According to DFT (PBEsol), NbPtAu [Imm2] has a magnetic moment of 0.00 Bohr magnetons per atom. At the r2SCAN+rVV10 level, CsHfIO₆ [P4₁22, no. 91] shows a magnetic moment of 0.00 Bohr magnetons per atom. At the r2SCAN meta-GGA level, ZrBeSi [P6₃/mmc, no. 194] shows a magnetic moment of 0.00 Bohr magnetons per atom. According to r2SCAN meta-GGA, VMo₂Re [F4̄3m, no. 216] has a magnetic moment of 0.00 Bohr magnetons per atom. According to r2SCAN meta-GGA, TbSc₄S₅ [I4/m, no. 87] (remark: 4f moments left out) has a magnetic moment of 0.00 Bohr magnetons per atom. According to r2SCAN+rVV10, ScOCl [Pmmn, no. 59] has a magnetic moment of 0.00 Bohr magnetons per atom. According to r2SCAN meta-GGA, Th2GeO2 [I4/mmm] has a magnetic moment of 0.00 Bohr magnetons per atom. At the r2SCAN+rVV10 level, Zn₃InGaS₅ [R3m, no. 160] shows a magnetic moment of 0.00 Bohr magnetons per atom. According to r2SCAN+rVV10, HfFeSi [Pnma, no. 62] has a magnetic moment of 0.67 Bohr magnetons per atom. At the r2SCAN meta-GGA level, KTeO2F [Cm] shows a magnetic moment of 0.00 Bohr magnetons per atom. According to rev-vdW-DF2, Zr₂Te₃Br [R3m, no. 160] (remark: the magnetic order is undecided) has a magnetic moment of 0.11 Bohr magnetons per atom. At the r2SCAN meta-GGA level, TiMoH₃ [Cmme, no. 67] (remark: the magnetic order is undecided) shows a magnetic moment of 0.04 Bohr magnetons per atom.